gas-phase dissociative ionization e⁻ + LaCl2(NHtBu) → LaCl(NHtBu) + Cl⁺ + 2 e⁻ by PBE0-D3(BJ)//ωB97X-D3(BJ) (remark: not checked against measurements) => thermodynamic threshold (T = 0 K) 18.25 eV
reaction WF5(SH)(g) + e⁻ → WF4(SH)⁻(g) + F(g) by CCSD(T)//ωB97X-D3(BJ) (remark: not checked against measurements; a large triples correction; a ground state's spin is unsure) => thermodynamic threshold (T = 0 K) 2.11 eV
gas-phase dissociative ionization e⁻ + Zn(NMe2) → Zn + NMe2⁺ (rearranged) + 2 e⁻ by CCSD(T)//ωB97X-D3(BJ) (remark: not checked against measurements) => thermodynamic threshold (T = 0 K) 6.26 eV
the gas-phase dissociative electron attachment e⁻ + TaO(OH)(OtBu)2 → Ta(OH)(OtBu)2 + O⁻ by r2SCAN-D4//ωB97X-D3(BJ) (remark: not checked against measurements) => thermodynamic threshold (T = 0 K) 6.78 eV
allyl-cation-forming dissociative ionization of gas-phase Ir(allyl)(CO)2, e⁻ + Ir(allyl)(CO)2 → Ir(CO)2 + [C3H5]⁺ + 2 e⁻ by CCSD(T)//ωB97X-D3(BJ) (remark: not checked against measurements) => thermodynamic threshold (T = 0 K) 11.62 eV
e + ZnCl(OAc) → Cl + Zn(OAc)+ + 2e (dissociative ionization, gas phase) by CCSD(T)//ωB97X-D3(BJ) (remark: not checked against measurements) => thermodynamic threshold (T = 0 K) 12.43 eV
gas-phase dissociative electron attachment e⁻ + Pt(NH2)(acac) → Pt(acac)⁻ + NH2, acac: acetylacetonato by B2GP-PLYP-D3(BJ)//ωB97X-D3(BJ) (remark: not checked against measurements) => thermodynamic threshold (T = 0 K) 2.49 eV
gas-phase ion-pair formation e⁻ + Y(vinyl)3 → Y(vinyl)2⁺ + C2H3⁻ + e⁻ by ωB97M-V//ωB97X-D3(BJ) (remark: not checked against measurements) => thermodynamic threshold (T = 0 K) 8.15 eV
gas-phase dissociative ionization e⁻ + GaH(NMe2)2 → GaH(NMe2) + NMe2⁺ (rearranged) + 2 e⁻ by r2SCAN-D4//ωB97X-D3(BJ) (remark: not checked against measurements) => thermodynamic threshold (T = 0 K) 8.91 eV
gas-phase ion-pair formation e⁻ + SeCl(OSiMe3) → SeCl⁻ + OSiMe3⁺ (rearranged) + e⁻ by ωB97M-V//ωB97X-D3(BJ) (remark: not checked against measurements) => thermodynamic threshold (T = 0 K) 6.37 eV
the gas-phase ion-pair formation e⁻ + TeMe(OtBu) → TeMe⁻ + OtBu⁺ (rearranged) + e⁻ by B2GP-PLYP-D3(BJ)//ωB97X-D3(BJ) (remark: not checked against measurements) => thermodynamic threshold (T = 0 K) 6.46 eV
gas-phase dissociative electron attachment e⁻ + CrCp(CO)2(NO) → Cr(CO)2(NO) + Cp⁻ by r2SCAN-D4//ωB97X-D3(BJ) (remark: not checked against measurements; the double hybrid and the other functionals disagree) => thermodynamic threshold (T = 0 K) 3.12 eV
gas-phase ion-pair formation e⁻ + MgCp(OSiMe3) → MgCp⁺ + OSiMe3⁻ + e⁻ by B2GP-PLYP-D3(BJ)//ωB97X-D3(BJ) (remark: not checked against measurements) => thermodynamic threshold (T = 0 K) 8.70 eV
gas-phase dissociative electron attachment e⁻ + Sn(iPr)(NMe2) → Sn(NMe2) + iPr⁻ by CCSD(T)//ωB97X-D3(BJ) (remark: not checked against measurements) => thermodynamic threshold (T = 0 K) 2.37 eV
gas-phase ion-pair formation e⁻ + ZrF3(NMe2) → ZrF3⁻ + NMe2⁺ (rearranged) + e⁻ by PBE0-D3(BJ)//ωB97X-D3(BJ) (remark: not checked against measurements) => thermodynamic threshold (T = 0 K) 8.75 eV
gas-phase dissociative ionization e⁻ + Hf(OMe)4(OMe2) → Hf(OMe)4 + Me2O⁺ + 2 e⁻ by B2GP-PLYP-D3(BJ)//ωB97X-D3(BJ) (remark: not checked against measurements) => thermodynamic threshold (T = 0 K) 10.34 eV